Simulation summary

| formula | case | method | remark | net growth per cycle of hafnium at a deposition temperature of 400 °C [atoms/nm²] | net growth per cycle of silicon at a deposition temperature of 400 °C [atoms/nm²] |
|---|---|---|---|---|---|
| thermal ALD of HfSi on Si-terminated HfSi(210) (axes b < c < a) from HfCpCl3, then Si2Cl6, then H2 | doses: 10 Pa for 2 s then 100 Pa for 10 s then 100 Pa for 10 s, with 5 s purges | a mean-field microkinetic model on rev-vdW-DF2 (worse than guessing on published processes) | this model missed its lab check; the model has no sink for the precursor's carbon, so any that stays limits growth; some by-products' volatility is assumed; no growth of HfSi, with solid HfC favoured; that may be false, as this functional puts deposition too far uphill; the amount may depend on the film's assumed reach | 0.00 | 0.00 |